Simulation summary

substitutional Rh on the Ta site in amorphous Ta<sub>4</sub>N<sub>5</sub>, unweighted average over sites
functional: DFT-r2SCAN
remark: not checked against measurements; a learned potential made the glass; some hops differ from the host atom's; sites were chosen for an easy hop of the host's atom
binding energy to a neighbouring Ta vacancy (positive if they attract): -0.73 eV
activation energy of the vacancy hop relative to Ta's own (barrier difference less binding): 0.42 eV

Ti(CH3)2Cp2 adsorbed on Si-terminated C54-TiSi2(111) precovered with 8.8 Si per nm², cell cross-section 1.82 nm^2
functional: RPBE//rev-vdW-DF2
remark: the same calculation in rev-vdW-DF2 missed its lab check on clean surfaces; a pose with a barely broken bond is lower; an adsorbed state may be short-lived; the search may have missed a lower arrangement of the layer
adsorption energy (negative if bound): 0.35 eV
change in adsorption energy from the clean surface (positive if weaker): -0.01 eV

potassium–molybdenum neutral-atom pair in isolation, most stable electronic state found, E = 0 for the dissociated atoms
functional: scalar-relativistic MP2
remark: not checked against measurements; less sure, as one determinant describes the pair poorly
interaction energy (2.2 Å apart): 1.802 eV
interaction energy (2.4 Å apart): 0.857 eV
interaction energy (2.6 Å apart): 0.260 eV
interaction energy (2.8 Å apart): -0.105 eV
interaction energy (3 Å apart): -0.311 eV

gaseous Rh(CO)(NO), name: carbonyl(nitrosyl)rhodium
functional: ωB97M-V//ωB97X-D3(BJ)
remark: not checked against measurements; unsure, as CCSD(T) disagrees
vertical ionization energy: 8.45 eV

cubic diamond (C), divacancy (V2), charge +1, spin 1/2, about Cs symmetry, nucleus: C with 3 C at 1.49 to 1.50 Å, 3.07 Å from the atom with the most spin, mean of 2 alike
functional: DFT-HSE06
remark: may be spin-contaminated
isotropic ¹³C hyperfine coupling a: 98.4 MHz
axial ¹³C hyperfine coupling b (A∥ = a + 2b): 28.2 MHz
net spin on the atom (in its Voronoi cell): 0.275 electrons
net s spin on the atom (in its PAW sphere): 0.019 electrons
net p spin on the atom (in its PAW sphere): 0.156 electrons

gas-phase reaction TiH4 + H2O → TiH3(OH) + H2
functional: ωB97M-V//PBE0-D3(BJ)
remark: not checked against measurements; the reactants first form a complex; the barrier from the reactants' complex may be much higher
activation enthalpy at 298 K (one step, from separated reactants): -50.0 kJ/mol
Gibbs energy of activation at 298 K and 1 bar (one step, from separated reactants): -13 kJ/mol
Gibbs energy of activation at 500 K and 1 bar (one step, from separated reactants): 12 kJ/mol
Gibbs energy of activation at 700 K and 1 bar (one step, from separated reactants): 37 kJ/mol

reaction CH* → C* + H* on Al/Sc-terminated Al3Sc(111) precovered with 13.8 Al per nm², cell cross-section 1.16 nm^2
functional: r²SCAN+rVV10//rev-vdW-DF2
remark: the same calculation in rev-vdW-DF2 missed its lab check on clean surfaces' barriers
activation barrier from the adsorbed reactant: 1.63 eV
reverse activation barrier from the separately adsorbed products: 0.85 eV
energy of the transition state less that on the clean surface, both relative to the gas: -0.62 eV

gas-phase ion-pair formation e⁻ + SiH2(nBu) → SiH2⁻ + nBu⁺ (rearranged) + e⁻
functional: ωB97M-V//ωB97X-D3(BJ)
remark: not checked against measurements
thermochemical threshold energy at 0 K: 8.47 eV

gaseous Cr(CO)4
functional: PBE0-D3(BJ)
dipole moment: 3.90 D
HOMO energy: -6.76 eV
computed HOMO-LUMO gap: 3.80 eV
zero-point energy: 89.7 kJ/mol
standard entropy at 298 K: 392 J/(mol K)
harmonic wavenumber of the strongest infrared band: 2062 cm-1

neon–phosphorus neutral-atom pair in isolation, vs. E<sub>cm</sub>, classical scattering on the repulsive part of V(r), lowest state found
functional: scalar-relativistic CCSD(T)
remark: not checked against measurements
momentum-transfer cross section (at 100 eV): 2.21 Å²
momentum-transfer cross section (at 300 eV): 1.29 Å²
momentum-transfer cross section (at 1000 eV): 0.547 Å²
momentum-transfer cross section (at 3000 eV): 0.217 Å²

(2×1)-reconstructed Ge(100) surface with one Ge–OH and one Ge–H per dimer, all Ge–OH on the same side of the row, Si atom (in SiH3; bonded to 3 H, and to O of the surface) of the adsorbed product of the step O-H* + SiH3(NiPr2) → O-SiH3* + HNiPr2, adsorption density 0.78 nm⁻²
functional: PBEsol ΔSCF on r²SCAN+rVV10 geometries
remark: not checked against measurements; the product may have lower forms
core-level Si 2p3/2 binding-energy shift (relative to Si bonded to 3 H and N in gaseous SiH3(NiPr2)): -0.84 eV

Si<sub>28</sub>B<sub>6</sub>P<sub>4</sub>O<sub>75</sub> glass (a borophosphosilicate with Si, B and P in the atomic proportions 14:3:2), one Kr atom, single-cell bottleneck in a ring containing 5 silicon, 2 boron and 7 oxygen atoms, center-to-nearest-atom distance 2.01 Å in the pristine glass, closest approach 2.63 Å between Kr and O
functional: transition-state theory on r²SCAN+rVV10
remark: not checked against measurements; the glass is a bond-switching model; bonds of the glass change; counted from a lower form of the glass; uncertain by an order of magnitude or more; a real film may be far more permeable
log10 of the permeability in mol/(m s Pa) (that cell's, dilute gas, 25 °C): -51.7
log10 of the permeability in mol/(m s Pa) (that cell's, dilute gas, 200 °C): -37.9
log10 of the permeability in mol/(m s Pa) (that cell's, dilute gas, 400 °C): -30.9
log10 of the permeability in mol/(m s Pa) (that cell's, dilute gas, 900 °C): -23.7